Calculated properties

Formula, Case, Theory, Remark, "Energy to press the molecule through the layer, relative to the gas [eV]"
SiH3CH3 adsorbed on a silicon-terminated TaSi2(10-12) slab precovered with 6.5 iodine atoms per nm², 1.53 nm² surface supercell, optB88-vdW//rev-vdW-DF2, "a rough estimate, and no saddle; the path's top lies elsewhere", 1.42